Computed values

PBEsol on HSE06 geometries run on bixbyite In2O3 in Ia-3, Co on In's site, charge -1, spin 3/2, on the In site with 6 O at a mean 2.19 Å, about C2 symmetry, nucleus: Co with 6 O at 2.09 to 2.24 Å, part of the defect and with the most spin finished: net unpaired spin inside the atomic Voronoi polyhedron = 2.667 electrons
ωB97M-V/SMD//B3LYP-D4 run on the aqueous cleavage of the Si-H bond of Si(GeH3)3-H (a cluster model of SiGe) by water (helped by H3PO4), 3 further explicit waters, etchant at 1 mol/L, direct path with no adduct (remark: this method missed its lab check) finished: electronic energy of the entrance-channel complex relative to the separated-reactant asymptote = -29.7 kJ/mol, relative electronic energy of the TS (Si-O formation, Si-H cleavage, 4 H transfers) vs. separated reactants = 93.5 kJ/mol, ΔE_elec of the product complex vs. separated reactants = -45.4 kJ/mol
PBE0-D3(BJ)/SMD//B3LYP-D4 run on the aqueous oxidation of the Si-H bond of SiH2(SiH3)-H (a cluster model of silicon) by H2O2 with HF, 3 further explicit waters, etchant at 1 mol/L, its parts already together, an alternative to the lowest path found, one-step oxidation (remark: this method missed its lab check) finished: largest free energy barrier at 25 °C measured from the reactants or any preceding minimum = 127.3 kJ/mol
r2SCAN run on Ga-Zn-O in the amorphous phase (Ga:Zn at. ratio 1:1), H atom (of a hydroxyl; nearest O at 0.984 and 1.83 Å; its O has Ga at 1.85 Å (which has 4 O), Zn at 1.97 Å (4 O)) at interstitial H (charge +1; as a hydroxyl; nearest metals Ga at 2.4 Å, Zn at 2.5 Å, Ga at 2.6 Å, Zn at 3.1 Å and Zn at 3.1 Å) (remark: such values missed their lab check, which had only other elements; a learned potential made the glass; includes a lasting rearrangement of the glass) finished: C_Q(²H) = 0.232 MHz, EFG tensor asymmetry = 0.08